DFT results

Calculations on Sc5NiRh4 [P4/mmm, tetragonal] with r²SCAN yield a wavelength (dip in reflectance) of 440 nm and a reflectance (dip in reflectance) of 29 %.
With r²SCAN, we obtain for Mg3MoPd12 [P4/mmm, tetragonal] a wavelength (dip in reflectance) of 570 nm and a reflectance (dip in reflectance) of 58 %.
Calculations on TaZn5 [Cmmm, orthorhombic] with r²SCAN yield a wavelength (dip in reflectance) of 440 nm and a reflectance (dip in reflectance) of 46 %.
Calculations on Li3Cu4Ga2 [P-3m1, trigonal] with r²SCAN yield a wavelength (dip in reflectance) of 400 nm and a reflectance (dip in reflectance) of 28 %.
With r²SCAN, we obtain for lutetium nickel borocarbide [I4/mmm, tetragonal] a wavelength (dip in reflectance) of 490 nm and a reflectance (dip in reflectance) of 46 %.
Calculations on LiRuIn2 [Fm-3m, cubic] with r²SCAN yield a wavelength (dip in reflectance) of 400 nm and a reflectance (dip in reflectance) of 31 %.
Calculations on InSn3 [I4/mmm, tetragonal] with r²SCAN yield a wavelength (dip in reflectance) of 670 nm and a reflectance (dip in reflectance) of 79 %.
Calculations on La6Pt5 [C2/m, monoclinic] with r²SCAN yield a wavelength (dip in reflectance) of 450 nm and a reflectance (dip in reflectance) of 22 %.
With r²SCAN, we obtain for TiRh4Zn3 [I4/mmm, tetragonal] a wavelength (dip in reflectance) of 690 nm and a reflectance (dip in reflectance) of 53 %.
With r²SCAN, we obtain for Sc5CS4 [I4/m, tetragonal] a wavelength (dip in reflectance) of 550 nm and a reflectance (dip in reflectance) of 13 %.
Calculations on La3NiIn5 [P-62m, hexagonal] with r²SCAN yield a wavelength (dip in reflectance) of 540 nm and a reflectance (dip in reflectance) of 52 %.
With r²SCAN, we obtain for La2NiAl6Si4 [R-3m, rhombohedral] a wavelength (dip in reflectance) of 560 nm and a reflectance (dip in reflectance) of 45 %.
Calculations on ZrAuZn11 [C2/m, monoclinic] with r²SCAN yield a wavelength (dip in reflectance) of 520 nm and a reflectance (dip in reflectance) of 54 %.
With r²SCAN, we obtain for Hf3Mn2Ni [P4/mmm, tetragonal] a wavelength (dip in reflectance) of 570 nm and a reflectance (dip in reflectance) of 47 %.
Calculations on HfIr2Zn [Fm-3m, cubic] with r²SCAN yield a wavelength (dip in reflectance) of 470 nm and a reflectance (dip in reflectance) of 34 %.
With r²SCAN, we obtain for HfGa3Al2 [Cmmm, orthorhombic] a wavelength (dip in reflectance) of 550 nm and a reflectance (dip in reflectance) of 63 %.
Calculations on La4SiAs2Se [P2/m] with r2SCAN+rVV10 yield a wavelength (dip in reflectance) of 550 nm and a reflectance (dip in reflectance) of 29 %.
With r²SCAN, we obtain for Y3Ni4Ge4 [Immm, orthorhombic] a wavelength (dip in reflectance) of 440 nm and a reflectance (dip in reflectance) of 32 %.
With r²SCAN, we obtain for NiRu2Ga3 [P4/mmm, tetragonal] a wavelength (dip in reflectance) of 660 nm and a reflectance (dip in reflectance) of 42 %.
Calculations on La3CuAg2 [Cmmm, orthorhombic] with r²SCAN yield a wavelength (dip in reflectance) of 570 nm and a reflectance (dip in reflectance) of 50 %.
With r²SCAN, we obtain for Ba5Al5Si [P-6m2, hexagonal] a wavelength (dip in reflectance) of 500 nm and a reflectance (dip in reflectance) of 45 %.
With r²SCAN, we obtain for Ba2Pt3ZnGa4 [P-4m2, tetragonal] a wavelength (dip in reflectance) of 410 nm and a reflectance (dip in reflectance) of 43 %.
With r²SCAN, we obtain for SrMo2Ge2C [P4/mmm, tetragonal] a wavelength (dip in reflectance) of 460 nm and a reflectance (dip in reflectance) of 44 %.
Calculations on WBe12 [I4/mmm, tetragonal] with r²SCAN yield a wavelength (dip in reflectance) of 500 nm and a reflectance (dip in reflectance) of 36 %.